DFT results

CdMgZn2O4 (Pm, #6) was studied in GGA-PBE, where its CBM effective mass equals 0.18 m_0.